hydrogen-occupied oxygen vacancy (one H) in a-In-Ga-Zn-O, metal atomic ratio In:Ga:Zn = 1:3:2, site-averaged (5 sites) with 2 Ga + 1 Zn in the surrounding shell / HSE06 (remark: a learned potential made the glass; not checked against measurements; leaves out levels buried in the valence band; some of its traps are shallow in r2SCAN, and may ionise in a larger cell) / filled Kohn-Sham defect level relative to the conduction band minimum (charge -1): -1.40 eV